* amorphous Ga-Zn-O with Ga:Zn = 5:1, O atom (neighbours Ga at 1.86 Å (which has 4 O), Ga at 1.89 Å (4 O), Ga at 1.98 Å (4 O); 1.81 Å from the defect) at an O vacancy (charge +2; the missing O was bonded to 3 Ga; nearest metals Ga at 1.8 Å, Ga at 2.4 Å, Ga at 2.6 Å, Ga at 2.9 Å and Ga at 3.3 Å): r²SCAN (remark: not checked against measurements; a learned potential made the glass; includes a lasting rearrangement of the glass; without the cell's charged background, about 0.2 eV higher per unit of positive charge; with the core hole its sign may differ) O 1s binding energy shift without final-state effects, relative to the O average in the defect-free film 0.70 eV, initial-state O 1s core-level binding energy shift relative to the same atom in the defect-free structure 0.79 eV
* amorphous InGaZnO_x (In/Ga/Zn molar ratio 5/1/6), O atom (neighbours Ga at 1.91 Å (which has 3 O), In at 2.10 Å (5 O), In at 2.20 Å (5 O); 3.1 Å from the defect) at an O vacancy with one H 2.0 Å away (charge -1; as H on metal; the missing O was bonded to 1 In, 1 Ga and 1 Zn; the metals nearest to the vacant site are Zn at 1.6 Å, Ga at 1.7 Å, In at 2.3 Å, Zn at 3.4 Å and In at 3.4 Å): r²SCAN (remark: not checked against measurements; a learned potential made the glass; it may ionize in a larger cell; metals trap two of the electrons, and in HSE06 such forms are almost never as stable as charge +1; without the cell's charged background, about 0.2 eV higher per unit of positive charge; with the core hole its sign may differ) O 1s binding energy shift without final-state effects, relative to the O average in the defect-free film -0.52 eV, initial-state O 1s core-level binding energy shift relative to the same atom in the defect-free structure -0.40 eV